First-principles data

rev-vdW-DF2//r2SCAN+rVV10 predicts that the reaction O-H* + Ru(EtCp)(NC4H4) → O-Ru(EtCp)* + pyrrole (Ru(EtCp)(NC4H4) = (ethylcyclopentadienyl)(pyrrolyl)ruthenium) on β-Si3N4(0001) with 6.0 OH and 6.0 NH per nm² (1.50 nm² cell) (remark: r2SCAN+rVV10 missed its lab check on barriers; the slab has a lower form) has an activation barrier (from the adsorbed state) of 1.09 eV and a transition-state energy (relative to the separated reactants) of 0.11 eV.
DFT-r2SCAN predicts that an O atom (bonded to 2 In and 1 Ga; 3.96 Å from the defect) at interstitial H (charge +1; as a hydroxyl; nearest metals Ga at 2.4 Å, Ga at 2.6 Å, In at 2.7 Å, In at 2.8 Å and In at 2.8 Å) in amorphous InGaZnO4 (remark: not checked against measurements; a learned potential made the glass; without the cell's charged background, about 0.2 eV higher per unit of positive charge; with the core hole its sign may differ) has an initial-state O 1s binding-energy shift (relative to its element's mean in the defect-free film) of -0.01 eV and an initial-state O 1s binding-energy shift (relative to the same atom without the defect) of 0.09 eV.
DFT-HSE06 gives substitutional silver on the zirconium site (Ag_{Zr}) in m-ZrO2 (energetically preferred configuration in each charge state) (remark: the supercell may bias an open shell's anisotropy; not checked against measurements) a transition level above the valence band top at a hydrostatic volume change of -1.5% (-2/-3) of 2.899 eV, a transition level above the valence band top at a hydrostatic volume change of +1.5% (-2/-3) of 2.710 eV, a transition level above the valence band top at -2% biaxial strain in the (001) plane (-2/-3) of 2.952 eV, a transition level above the valence band top at +2% biaxial strain in the (001) plane (-2/-3) of 2.614 eV, a transition level above the valence band top at -1% strain under uniaxial stress along [100] (-2/-3) of 2.877 eV and a transition level above the valence band top at +1% strain under uniaxial stress along [100] (-2/-3) of 2.724 eV.
rev-vdW-DF2 gives an adsorbed rhodium cluster of 2 atoms on clean GaAs(110) (lowest energy found, reactions with the surface allowed) (remark: the same calculation in r2SCAN+rVV10 missed its lab check; an atom lies within the surface; it reacts with the surface, and a lower structure may well be missing) a binding energy per atom against isolated adatoms (positive if bound) of 0.25 eV, an energy per atom relative to the bulk metal of 1.04 eV and a binding energy per atom against free atoms (positive if bound) of 5.07 eV.
DFT-r2SCAN predicts that the nitrogen-carbon pair (N_{Si}–C_{Si}) in c-Si (charge 0, C3v symmetry, local vibrational mode: the highest of 2, 2-fold degenerate) has a harmonic wavenumber of 733 cm-1, a harmonic wavenumber (64-site cell, one k-point) of 731 cm-1 and a harmonic wavenumber (¹³C in place of ¹²C at the defect's C) of 710 cm-1.
ωB97X-D3(BJ) predicts that an intermediate on the gas-phase potential energy surface for IrCl3 + SiH4 → Ir(SiH3)Cl2 + HCl (triplet, whose only reacting bonds are the old Ir-Cl and the new Ir-Si) has a Ir-Cl distance (bond that the reaction breaks) of 2.24 Å, a Ir-Cl Mayer bond order (bond that the reaction breaks) of 0.99, a H-Si distance (bond that the reaction breaks) of 2.08 Å, a H-Si Mayer bond order (bond that the reaction breaks) of 0.18, a Ir-Si distance (bond that the reaction forms) of 2.38 Å and a Ir-Si Mayer bond order (bond that the reaction forms) of 0.83.
DFT-HSE06 gives the hydrogen-vacancy pair (H_{i}–V_{O}) in HfZrO4 [No. 7] (polar orthorhombic phase, Hf and Zr in alternate (001) planes, charge -2, spin 1/2, on the O site with 1 Hf and 2 Zr at a mean 2.11 Å, about C1 symmetry, nucleus: Hf with 7 O at 2.02 to 2.28 Å, 3.39 Å from the atom with the most spin) a net spin on the atom (in its Voronoi cell) of -0.013 electrons and a net d spin on the atom (in its PAW sphere) of -0.010 electrons.
RPBE//rev-vdW-DF2 gives OBO(a) → BO(a) + O(a) on the Ru(0001) facet (remark: not checked against measurements) a reaction energy (each species adsorbed separately) of 0.20 eV.
r2SCAN+rVV10 predicts that wurtzite AlN doped with 25% Sc on the cation sites ((0001) growth plane, -3% biaxial strain, one quasi-random Al36Sc12N48 simulation cell, free of domain walls) (remark: not checked against measurements) has a piezoelectric constant e33 of 1.38 C/m², a piezoelectric constant e31 of -0.80 C/m², a piezoelectric constant e15 of -0.50 C/m² and a piezoelectric constant e31,f of a clamped film of -1.37 C/m².
ωB97X-D3(BJ) gives gaseous Ti(NMe2)4⁺ (doublet, cation of: tetrakis(dimethylamido)titanium (TDMAT)) a zero-point energy of 8.968 eV.
RPBE//rev-vdW-DF2 predicts that AlH(CH3)2(a) → Al(CH3)2(a) + H(a) on IrAl(110)-Al/Ir (remark: it probably has a faster way to split) has an energy of the transition state relative to the gas-phase reactant of -1.82 eV.
DFT-r2SCAN gives substitutional arsenic on the selenium site (As_{Se}) in Zn4SeS3 [No. 215] (ordered phase of the alloy) a distance from the As atom to its nearest neighbour, Zn (charge 0) of 2.38 Å and a displacement of the As atom from the lattice site (charge 0) of 0.05 Å.
HSE06 (partly with r2SCAN force constants) + T-matrix and Boltzmann transport predicts that substitutional antimony on the indium site (Sb_{In}) in w-InN (direction-averaged, q = +2, n_def = 1e20 cm⁻³, carrier-phonon scattering not included) (remark: the same calculation in r2SCAN missed its lab check on dopants that give free carriers; the defect's scattering is probably a little low) has a lattice thermal conductivity at 300 K (with only the defect's force-constant change) of 84.7 W/(m K).
HSE06 (partly with r2SCAN force constants) + T-matrix and Boltzmann transport predicts that N on P's site in zinc-blende BP [F-43m] (neutral, 1e20 defects/cm³) (remark: the same calculation in r2SCAN missed its lab check) has a mean phonon-defect scattering rate (1.5 THz) of 0.011 ns⁻¹, a mean phonon-defect scattering rate (2 THz) of 0.035 ns⁻¹, a mean phonon-defect scattering rate (3 THz) of 0.18 ns⁻¹, a mean phonon-defect scattering rate (4 THz) of 0.56 ns⁻¹, a mean phonon-defect scattering rate (6 THz) of 4.0 ns⁻¹ and a mean phonon-defect scattering rate (8 THz) of 24 ns⁻¹.
harmonic transition-state theory on rev-vdW-DF2 predicts that the reaction NbI4* → NbI3* + I* on Si-terminated NbSi2(10-12) (remark: this method missed its lab check on barriers; the surface itself rearranges) has a log10 of the forward rate constant in s⁻¹ (200 °C) of 10.4, a log10 of the forward rate constant in s⁻¹ (300 °C) of 10.8, a log10 of the forward rate constant in s⁻¹ (400 °C) of 11.1 and a log10 of the backward rate constant in s⁻¹ (300 °C, per site at unit coverages) of 7.2.
scalar-relativistic ωB97M-V predicts that an isolated neutral Mg–Co atom pair (lowest-energy electronic solution found, classical scattering integral over the repulsive part of the pair potential, energy as E_CM) (remark: not checked against measurements) has a momentum-transfer cross section (at 100 eV) of 2.79 Å², a momentum-transfer cross section (at 300 eV) of 1.63 Å², a momentum-transfer cross section (at 1000 eV) of 0.764 Å² and a momentum-transfer cross section (at 3000 eV) of 0.351 Å².
transition-state theory on rev-vdW-DF2//r2SCAN+rVV10 predicts that the reaction PH3 → PH2* + H* (opening one of the surface's Si-O bonds) on dried a-SiO2 with strained, exposed Si sites and 1.4 free OH/nm² (1.45 nm² slab cell, gas phase at 10 Pa) (remark: this method missed its lab check on sticking probabilities; one patch of a glass that a learned potential made; the product can fall back, so it assumes a further step that takes 1 s; the slab has a lower form; with estimated vibrations) has a log10 of the net rate per site in s⁻¹, ignoring competing reactions (150 °C) of -5.9, a log10 of the net rate per site in s⁻¹, ignoring competing reactions (250 °C) of -6.6, a log10 of the net rate per site in s⁻¹, ignoring competing reactions (350 °C) of -7.3 and a log10 of the net rate per site in s⁻¹, ignoring competing reactions (450 °C) of -7.8.
r2SCAN+rVV10 predicts that the band of the rock of CH3 bonded to Si (mixed with the antisymmetric Si-C stretch of CH3 bonded to Si; the 3rd highest in wavenumber of 3 such; 2 modes per cell) at the reacting site after the step O-H* + SiMe3(NMe2) → O-SiMe3* + HNMe2 on hydroxylated wurtzite ZnO(0001) (5.6 bridging OH/nm²) (A_cell = 1.1 nm²) (remark: such values missed their lab check in r2SCAN+rVV10; the slab has an unscreened polarization field; the product may have lower forms) has a harmonic wavenumber of the band's lowest mode of 653 cm-1 and a harmonic wavenumber of the band's highest mode of 661 cm-1.
rev-vdW-DF2 gives the ZrSe2/In2S3 heterobilayer with polar α-In2Se3-type In2S3 (cells: 1×1 on 1×1, polar layer: strained to match, dipole toward ZrSe2, fourfold side at the interface) (remark: not checked against measurements) an interlayer binding energy of 18.30 meV/Å² and an interlayer spacing between the facing atomic planes of 2.960 Å.
r2SCAN ΔSCF on r2SCAN+rVV10 geometries gives a C atom (bonded to 2 H and 2 C; 2.9 Å above the adsorbate-free surface's top heavy atom) of intact adsorbed butanal on bare TiN(100) (coverage 0.86 per nm²) (remark: its lab check passed, but had no case like this; the hole is probably overscreened in this small cell) a core-level C 1s binding energy (from the Fermi level, calibrated to one measured line) of 285.58 eV.
DFT-HSE06 predicts that a regular Al-O bond near the interface of amorphous Al2O3 on bixbyite In2O3(001) (2.0 Å into the amorphous Al2O3 from interface 2, total charge 0, reaction: Al-O + H2 → Al-H + H-O) (remark: one path at one site in one model; may include a change elsewhere in the stack; not checked against measurements) has a forward barrier of 0.32 eV, a reverse barrier of 0.61 eV and a reaction energy (final less initial state) of -0.28 eV.
ωB97M-V//ωB97X-D3(BJ) gives gaseous Si(OH) (name: hydroxosilicon) a Si 3p share of the orbital emptied by vertical ionization of 92 %, a O 2p share of the orbital emptied by vertical ionization of 4 % and a root-mean-square radius of the orbital emptied by vertical ionization of 1.7 Å.
DFT-r2SCAN gives a free-standing [001] nanowire (d = 0.77 nm) of MoSi2 [No. 139] (27-atom Mo9Si18 repeat unit, axial transport at 300 K) (remark: not checked against measurements) a ballistic conductance (Fermi level shifted by -0.2 eV) of 6.79 G₀, a ballistic conductance (Fermi level shifted by -0.1 eV) of 6.85 G₀, a ballistic conductance (Fermi level shifted by +0.1 eV) of 4.44 G₀ and a ballistic conductance (Fermi level shifted by +0.2 eV) of 4.98 G₀.
harmonic transition-state theory on RPBE//rev-vdW-DF2 gives the reaction Ni(CO)* → Ni* + CO* on Ni-terminated δ-Ni2Si(100) (axes b < a < c) a log10 of the forward rate constant in s⁻¹ (200 °C) of 7.1, a log10 of the forward rate constant in s⁻¹ (300 °C) of 8.1, a log10 of the forward rate constant in s⁻¹ (400 °C) of 8.7 and a log10 of the backward rate constant in s⁻¹ (300 °C, per site at unit coverages) of 8.3.
HSE06 (partly with r2SCAN force constants) + T-matrix and Boltzmann transport predicts that B on As's site in zinc-blende AlAs [F-43m] (charge -2, no free-carrier scattering) (remark: the same calculation in r2SCAN missed its lab check on dopants that give free carriers; the defect's scattering is probably a little low) has a threshold defect concentration (lowering the lattice thermal conductivity at 300 K by 10%) of 6.9e+18 cm⁻³ and a threshold defect concentration (lowering the lattice thermal conductivity at 300 K by 50%) of 1.1e+20 cm⁻³.
CCSD(T)//PBE0-D3(BJ) gives the gas-phase reaction [GaCl2I]2 → 2 GaCl2I a dissociation enthalpy at 298 K of 91.1 kJ/mol.
optB88-vdW//rev-vdW-DF2 gives AlBrCl3 on the Al-terminated (110) surface of Al3Ti (remark: the same calculation in rev-vdW-DF2 missed its lab check; some starts fell apart, so it may be short-lived) a formation energy (against Al(s), HBr(g), HCl(g) and H2(g)) of -6.29 eV.
transition-state theory on optB88-vdW//r2SCAN+rVV10 (no better than guessing on published processes) predicts that the initial uptake of (2,4-dimethylpentadienyl)(ethylcyclopentadienyl)ruthenium after the inhibitor (dimethylamino)trimethylsilane (100 Pa; a layer with a one-molecule gap in each cell wherever it stays) on bare Ru(0001) versus amorphous SiO2 with 4.1 OH per nm² (precursor at 10 Pa) (remark: r2SCAN+rVV10 missed its lab check on sticking probabilities; first steps on ideal surfaces, not a film's selectivity; one patch of a glass that a learned potential made; the slab has a lower form; this approach missed its lab check on selectivity; uptake on Ru(0001) may be too high; uptake on SiO2 is rough) has a log10 of the uptake rate on Ru(0001) over that on SiO2 (150 °C) of 15.7 and a log10 of the uptake rate on Ru(0001) over that on SiO2 (250 °C) of 13.8.
HSE06 on r2SCAN geometries predicts that substitutional F on the C site at the Si core of the basal 30° Shockley partial dislocation in SiC [No. 186] (4H polytype, Burgers vector 1/3⟨1-100⟩, line along ⟨11-20⟩, glide plane (0001), core structure: glide set, with its core atoms paired along the line, one defect per 12.3 Å of line) (remark: not checked against measurements) has a most stable charge state (at the core, Fermi level at mid-gap) of 1 e, a most stable charge state (in the bulk, Fermi level at mid-gap) of 1 e, a transition level above the bulk valence band (+1/-1, at the core) of 2.38 eV, a transition level above the bulk valence band (+3/+1, in the bulk) of 1.12 eV, a transition level above the bulk valence band (+1/0, in the bulk) of 2.88 eV and a transition level above the bulk valence band (0/-1, in the bulk) of 3.02 eV.
LAK on r2SCAN geometries gives an O atom (bonded to 2 In and 2 Ga at 1.99 to 2.33 Å) in amorphous InGaZnO_x (In/Ga/Zn molar ratio 2/1/3) (non-defective cell, melt-quench realization 1) (remark: such values missed their lab check; a learned potential made the glass) a quadrupole coupling C_Q of ¹⁷O of 1.32 MHz.
RPBE//rev-vdW-DF2 predicts that CH3CHC adsorbed on Al-terminated γ-TiAl(110) (remark: the same calculation in rev-vdW-DF2 missed its lab check) has a formation energy (against CH4(g) and H2(g)) of 3.51 eV.
PBEsol + dilute-defect thermodynamics gives an aluminum-on-copper antisite defect (Al_{Cu}) in Cu2Al3 [No. 164] (remark: not checked against measurements) an effective formation energy at low temperature (stoichiometric crystal) of 1.40 eV.